Computed values

crystal  system  theory  core-level Ir 4f7/2 binding energy (from the Fermi level, calibrated to one measured line) [eV]  core-level Ir 4f7/2 binding-energy shift (relative to the substrate's own line) [eV]
adsorbate-free Ir(111)  surface Ir atom (bonded to 9 Ir, and to O of the adsorbate; 0.1 Å above the adsorbate-free surface's top heavy atom; one of 2 alike) beside intact adsorbed OH, coverage 0.98 per nm²  RPBE ΔSCF on r2SCAN+rVV10 geometries  60.62  -0.19